Calculated properties

When the band of the Ru-O stretch of OH bonded to Ru (mixed with the skeletal bend at C bonded to O and Ru; skeletal bend at Ru bonded to two C and three O; one mode per cell) at the reacting site after the step O-Ru(C5H5)(CO)2* + H2O → O-Ru(OH)(CO)2* + CpH (earlier: RuCpEt(CO)2 binds at O-H and loses Et as C2H6) on α-cristobalite SiO2(101) slab bearing 4.9 single silanols (≡Si-OH) per square nanometer of surface (1.6 nm² cell) is calculated with DFT-PBEsol (remark: not checked against measurements; the product may have lower forms; less sure, as it couples to atoms that were held), the integrated IR absorption intensity per cell, polarised along the surface normal is 9.7 km/mol.